{"compound": "normally bonded Si-Si pair near the interface between SiO2 and the (001) face of Si0.75Ge0.25 constrained to the Si in-plane lattice parameter", "system": "1.6 Å into the Si0.75Ge0.25 from interface 1", "method": "TASK", "remark": "one site in one model; shallow levels aren't counted", "charge state with the lowest formation energy at every Fermi level in the Si0.75Ge0.25 gap [e]": 0.00}